With r2SCAN, we obtain for orthorhombic NdYbS$_{3}$ (Cmcm, No. 63) (T = 300 K) a 3rd-order/2nd-order force ratio in percent for thermal displacements with classical statistics of 18, a percentage contribution of four-phonon processes to the scattering of heat-carrying phonons of 10 and a percent of lattice heat conduction due to interband phonon tunneling of 4.
With r2SCAN+U, we obtain for monoclinic Mg(VO)$_{2}$(PO$_{4}$)$_{2}$ (C2/m, No. 12) a mean on-site interatomic force constant (IFC) for Mg of 189 N/m, a mean on-site interatomic force constant (IFC) for V of 507 N/m, a mean on-site interatomic force constant (IFC) for P of 987 N/m and a mean on-site interatomic force constant (IFC) for O of 347 N/m.